crystal & space group & system & theory & remark & result \\
\hline
CH3NC(CH3)NCH(ads) → CH2NC(CH3)NCH(ads) + H(ads) on RuAl(110) with mixed Al/Ru termination & - & - & r2SCAN+rVV10//rev-vdW-DF2 & not checked against measurements; the slab's lower magnetic state isn't used & reaction energy E_rxn, non-interacting separate adsorbates -0.13 eV \\
CH2C(O)CHC(C)O/Rh(100) & - & - & r2SCAN+rVV10//rev-vdW-DF2 & the same calculation in rev-vdW-DF2 missed its lab check & ΔEf (vs. CH4(g), H2O(g), H2(g)) 5.61 eV \\
amorphous Ga-Zn mixed oxide with a molar Ga-to-Zn ratio of 1:2 & - & O atom (bonded to 1 Ga and 3 Zn; 3.98 Å from the defect) at interstitial H (charge -1; as a hydroxyl; nearest metals Zn at 2.2 Å, Zn at 2.4 Å, Zn at 2.4 Å, Zn at 2.4 Å and Zn at 2.7 Å) & r2SCAN meta-GGA & such values missed their lab check; a learned potential made the glass; metals trap two of the electrons, and in HSE06 such forms are almost never as stable as charge +1; includes a lasting rearrangement of the glass & nuclear quadrupole coupling constant C_Q of ¹⁷O -3.12 MHz; EFG tensor asymmetry 0.77 \\
amorphous InGaZnO_x (In/Ga/Zn molar ratio 2/1/3) & - & In atom (bonded to 5 O; to 6 O without the defect; 3.37 Å from the defect) at interstitial H (charge -1; as H on metal; nearest metals Zn at 1.7 Å, Zn at 1.7 Å, Zn at 2.6 Å, Zn at 2.7 Å and Zn at 3.0 Å) & r2SCAN meta-GGA & such values missed their lab check, which had only other elements; a learned potential made the glass; usually not the lowest form at this charge; includes a lasting rearrangement of the glass & ¹¹⁵In quadrupolar coupling constant C_Q 218 MHz; EFG tensor asymmetry 0.61 \\
amorphous In-Ga-Zn oxide (In:Ga:Zn = 2:1:2) & - & H atom (neighbours Zn at 1.64 Å (which has 3 O), Zn at 1.80 Å (3 O); nearest O at 2.85 and 2.92 Å) at an O vacancy holding one H (charge 0; as H on metal; the missing O was bonded to 1 In and 3 Zn; nearest metals Zn at 1.8 Å, Zn at 2.3 Å, Zn at 2.3 Å, In at 3.1 Å and Zn at 3.6 Å) & HSE06 on r2SCAN geometries & a learned potential made the glass; this form is never the stable one in HSE06 & s-like net spin within the atom's PAW radius 0.016 electrons \\
alpha-quartz SiO2 & P3221 & Zr on Si's site next to Zr on Si's site, charge +1, spin 1/2, about C1 symmetry, nucleus: Si with 4 O at 1.60 to 1.62 Å, 3.26 Å from the atom with the most spin & HSE06 hybrid DFT & - & local spin population from Voronoi analysis 0.000 electrons \\
normal spinel MgAl2O4 & - & titanium atom occupying an aluminum lattice site & r2SCAN with HSE06 band edges & less sure for a partly filled d or f shell; the host's gap may be too narrow; this method missed its lab check & ε(0/1+) − Ev 4.34 eV; Ec − ε(0/1+) 2.85 eV; ε(1-/0) − Ev 6.25 eV; Ec − ε(1-/0) 0.94 eV \\
VN & P-6m2 & Mn migration by the vacancy mechanism, on V's site, paired with a vacancy of V, rich limits set by the pure elements or spontaneous vacancies, ignoring other compounds & optB86b-vdW on r2SCAN geometries & the same calculation in r2SCAN missed its lab check; diffusion in real samples may be far faster & Q with thermal equilibrium vacancies (V-rich limit) 7.11 eV; Q with thermal equilibrium vacancies (N-rich limit) 4.38 eV \\
SrO-terminated (001) surface of tetragonal SrTiO3, bare before adsorbing 2.5 HCl per nm² & - & in-plane supercell area: 1.21 nm2 & r2SCAN+rVV10 & - & mean net atomic charge (Bader) before modification, surface Sr that gains 1 added Cl neighbours 1.61 e; mean net atomic charge (Bader) after modification, surface Sr with 1 added Cl neighbors 1.63 e; avg. Sr-O back bond length, surface before modification, intact bonds, surface Sr with 1 added Cl 2.676 Å; avg. Sr-O back bond length, modified surface, intact bonds, surface Sr with 1 added Cl 2.747 Å \\
gaseous Zr(OMe)4(SMe2)⁺ & - & doublet, cation of: (dimethyl sulfide)tetramethoxozirconium & ωB97X-D3(BJ) & - & Hirshfeld charge on Zr 0.87 e; minimum Hirshfeld charge of any OMe ligand -0.16 e; highest Hirshfeld charge on a methoxy ligand -0.09 e; Hirshfeld partial charge on the dimethyl sulfide ligand 0.68 e; Hirshfeld spin population ρ_spin(Zr) 0.01; minimum spin population on one MeO ligand (Hirshfeld) 0.00 \\
clean C54 TiSi2(001) surface & - & F atom (bonded to C, and to Ti of the surface) of intact adsorbed octafluorocyclobutane, 0.64 nm⁻² coverage & r2SCAN+rVV10 & the thin slab distorts; the surface is metastable, as it has a lower form; at best metastable, as a reacted form is lower & r(F-C) 1.36 Å; adsorbate–substrate bond distance d(F–Ti) 2.40 Å; height z (z = 0 at the top heavy atom of the adsorbate-free surface) 2.4 Å \\
TiN & Fm-3m & vacancy-mediated potassium diffusion, occupying the Ti lattice site, associated with a missing Ti atom & r2SCAN meta-GGA & - & Bader charge on K at the saddle point 0.61 e; K magnetic moment at the saddle point 0 μ_B; saddle-point relaxation volume 14.3 Å3; closest K-N contact in the saddle-point configuration 2.29 Å; closest K-Ti contact in the saddle-point configuration 2.96 Å \\
Ge(111) whose top-layer Ge atoms each carry one Br & - & etch step (*Ge)3GeBr + HCl(g) → (*Ge)2GeBrCl + *GeH (HCl breaking the Ge-Ge back bond), in-plane supercell area: 1.25 nm2 & transition-state theory on RPBE//r2SCAN+rVV10 & r2SCAN+rVV10 missed its lab check on barriers & log10 of the pseudo-first-order rate constant in s⁻¹ per free site, from the gas at 1 Torr and 25 °C -63.5; log10 of the pseudo-first-order rate constant in s⁻¹ per free site, from the gas at 1 Torr and 250 °C -35.2; log10 of the pseudo-first-order rate constant in s⁻¹ per free site, from the gas at 1 Torr and 600 °C -20.0 \\
amorphous Al2O3 with 7.2 OH per nm² & - & N atom (bonded to C and W; accepting an H bond from O) of intact adsorbed W(NtBu)2(NMe2)2, coverage 0.45 per nm² & r2SCAN+rVV10 & one small patch, and a learned potential made the glass; the surface is metastable, as it has a lower form; at best metastable, as a reacted form is lower & r(N-C) 1.45 Å; r(N-W) 1.76 Å; accepted H-bond length (H···acceptor, O donor) 2.33 Å; height z (z = 0 at the top heavy atom of the adsorbate-free surface) 2.0 Å \\
Σ17 (530)[001] symmetric tilt boundary in bcc molybdenum containing titanium impurities & - & taking the place of molybdenum atoms, 1.15 solute atoms per square nanometre & r2SCAN meta-GGA & the solute's site lies off the boundary plane & d_min(Ti-Mo) 2.68 Å; QTAIM (Bader) atomic charge of the Ti solute 1.22 e; solute-induced expansion normal to the boundary (relative to the clean boundary) 0.00 Å \\
SiH3CH3* → CH3* + SiH3* step on a mixed Ni/Si-terminated NiSi(111) slab carrying 1.3 co-adsorbed iPr-amd per nm² & - & 1.54 nm² cell, iPr-amd: N,N'-diisopropylacetamidinate & r2SCAN+rVV10//rev-vdW-DF2 & the same calculation in rev-vdW-DF2 missed its lab check on clean surfaces' barriers; only an estimate, as no saddle converged & reverse Ea relative to isolated adsorbed products 2.20 eV; energy of the activated complex relative to the reactant in the gas phase 0.64 eV \\
zinc-blende SiGe & F-43m & nickel atom occupying a silicon lattice site, ordered alloy, ground-state structure in each charge state & HSE06 hybrid DFT & the same atoms are lower as another defect; the spin is unsure; not checked against measurements & CTL (+1/0) referenced to the valence band edge, cell volume changed hydrostatically by -1.5% 0.057 eV; CTL (+1/0) referenced to the valence band edge, cell volume changed hydrostatically by +1.5% 0.050 eV; (+1/0) transition level above the valence band maximum under -2% biaxial (001) in-plane strain, for the lowest-energy orientation 0.049 eV; thermodynamic transition level (+1/0) relative to the valence band maximum, uniaxial stress along [110] giving +1% strain, energetically preferred orientation 0.029 eV \\
gaseous PhCN & - & name: benzonitrile & G0W0@ωB97X-D3(BJ)//ωB97X-D3(BJ) & - & ionisation energy of occupied level 13, counted from the highest, degenerate levels grouped 18.7 eV \\
(-111)-oriented monoclinic HfO2 with a hydroxylated surface holding 2.3 terminal OH, 2.3 bridged OH and 2.3 H2O per square nanometre & - & surface O atom (bonded to H and Hf, and to Ga of the adsorbate; accepting an H bond from O; 0.3 Å below the adsorbate-free surface's top heavy atom) beside the adsorbed product of the step O-H* + GaMe3 → O-GaMe2* + CH4, 0.76 nm⁻² coverage & r2SCAN ΔSCF on r2SCAN+rVV10 geometries & its lab check passed, but had no case like this; the product may have lower forms & O 1s BE (vs. E_vac of the adsorbate-free surface, one-point calibration to experiment) 536.64 eV; O 1s binding energy shift relative to the substrate peak 1.90 eV; O 1s initial-state shift vs. the substrate line 0.93 eV; final-state contribution to the O 1s core-level shift relative to the substrate peak 0.97 eV \\
a single Bi adatom at an A step (with a square microfacet) of Hf(0001) & - & - & DFT (PBEsol) & the same calculation in r2SCAN+rVV10 missed its lab check on barriers & terrace hopping barrier, upper terrace 0.086 eV; barrier to adatom hopping along the ascending step edge, on the lower terrace side 0.247 eV; E_hop for descent over the step (from the upper edge) 0.749 eV; Ehrlich–Schwoebel barrier for hopping (step-descent saddle energy minus terrace saddle energy) 0.812 eV; step-descent barrier by exchange, from the upper step edge 0.373 eV; additional step-edge barrier for exchange descent, taken as descent saddle energy minus terrace saddle energy 0.436 eV \\
single Ir adatom on a MoTe2 monolayer & - & - & r2SCAN+rVV10 & this method missed its lab check on metal adatoms & E_ads (vs. isolated atom, negative = bound) -3.437 eV \\
polar orthorhombic (Pca21) HfO2 with Se on 3.12% of the anion sites & - & mechanically free Hf32O62Se2 cell, single-domain switching, spacer layers turning polar and polar layers nonpolar & DFT-LDA & the same calculation in r2SCAN+rVV10 missed its lab check; real films switch at far lower fields & theoretical intrinsic coercivity from the steepest slope of the polarization-reversal path, forward 20.4 MV/cm; backward-switching intrinsic Ec, from the steepest gradient of the energy–polarization path 11.8 MV/cm \\
4H-SiC & P63mc & beryllium atom occupying a silicon lattice site complexed with a titanium atom occupying a silicon lattice site, 4H polytype, charge 0, spin 1, on the hexagonal site of Si and the quasi-cubic site of Si, about Cs symmetry, nucleus: Ti with 4 C at 1.99 to 2.06 Å, part of the defect, 4.33 Å from the atom with the most spin & DD-PBE0 on HSE06 geometries & - & local spin population from Voronoi analysis 0.103 electrons \\
a-Si4O5N2 & - & reaction Si-N + HBr → Si-Br + H-N of one molecule with one Si-N bond, one representative scissile bond of 1.73 Å making angles of 107° and 129° at N, first shells: 2 O and 2 N around the attacked Si, 3 Si around the leaving N & PBE0-D3(BJ) on r2SCAN+rVV10 geometries & a learned potential made the glass & theoretical band gap Eg at Γ of the pristine host (no molecule present) 6.73 eV; theoretical Eg(Γ) of the cell in the reactant complex 6.73 eV \\
rutile TiO2 & P42/mnm & nickel atom occupying a titanium lattice site, charge +2, spin 1, about Cs symmetry, nucleus: O with 1 Ni at 1.85 Å and 2 Ti at 1.95 to 1.98 Å, 2.79 Å from the atom with the most spin, mean of 2 alike & HSE06 hybrid DFT & a lower, rearranged state exists; the ground state is unsure & ¹⁷O principal hyperfine coupling constant (smallest in magnitude) 0.63 MHz; principal component of A(¹⁷O) with the second-largest magnitude 1.58 MHz; ¹⁷O A-tensor eigenvalue of largest magnitude 5.79 MHz; core contribution to the ¹⁷O Fermi contact term -1.01 MHz \\
cubic CeO2 & - & copper atom occupying a cerium lattice site & r2SCAN meta-GGA & this charge state isn't settled & d_min(Cu–O), q = +5 1.84 Å; off-center distance of the Cu dopant, charge state +5 1.14 Å; d_min(Cu–O), q = +2 1.83 Å; off-center distance of the Cu dopant, charge state +2 1.12 Å; d_min(Cu–O), q = -1 1.84 Å; off-center distance of the Cu dopant, charge state -1 1.12 Å \\
diffusion of the pair of substitutional B and a vacancy on Si sites along the coincidence interface of tetragonal MoSi2(110) with N-terminated TiN(111) & - & commensurate 4:9 interface supercell, rotated 0.1°, TiN strained 0.9%/0.6% & DFT (PBEsol) & the same calculation in r2SCAN missed its lab check; an idealized interface & energy of the defect at the boundary minus that of the same defect in bulk MoSi2 -1.60 eV \\
unmodified nickel (111) & - & ordered monolayer of the carboxylic acid C11H5F17O2 (R-COOH → RCOO* + ½ H2, R = 1H,1H,2H,2H-perfluorodecyl) & BEEF-vdW on rev-vdW-DF2 geometries & this kind of calculation missed its lab check & grafting density giving the lowest per-molecule energy (of 2.4, 2.75 and 3.21) 3.21 molecules/nm² \\
MgO & - & germanium atom occupying a magnesium lattice site, M_tot = 1 μ_B at q = +1, M_tot = 0 μ_B at q = 0 & r2SCAN meta-GGA & one charge is never the lowest (negative U); from an extrapolated curve; such barriers missed their lab check, and real ones can be far lower & classical electron capture barrier at charge +1 from the configuration coordinate diagram 0.26 eV \\
substitutional niobium (Nb_Hf) near the interface in an amorphous HfO2-on-SiO2 stack, both layers amorphous & - & d = 0.2 Å from interface 2 into a-HfO2, local coordination 7 × O & r2SCAN meta-GGA & one site in one model; not converged with the cell's size; the same calculation in HSE06 missed its lab check & U_eff = E(q+1) + E(q−1) − 2E(q) at q = 0 0.88 eV; U_eff = E(q+1) + E(q−1) − 2E(q) at q = -1 0.43 eV \\
MoSi2 & I4/mmm & P trapped at a vacancy of Si, P next to 5 Mo and 9 Si & r2SCAN meta-GGA & - & ħω_min of the three P normal modes (frozen host) 37 meV; P vibrational energy ħω (middle of three modes, frozen host lattice) 37 meV; highest vibrational mode energy ħω of P (host atoms fixed) 40 meV \\
β-Ga2O3 & - & nitrogen atom occupying an oxygen lattice site complexed with a missing oxygen atom, 3-fold Ga-coordinated O site (mean distance 1.91 Å) and 4-fold Ga-coordinated O site (mean distance 2.01 Å), total magnetic moment 1 μB for q = 0 and 0 μB for q = -1, metastable configuration for q = -1 & HISS & one charge is never the lowest (negative U); such barriers missed their lab check, and real ones can be far lower & classical electron capture barrier at charge 0 from the configuration coordinate diagram 0.00 eV; Marcus activation energy for electron capture by the defect in charge state 0 0.00 eV \\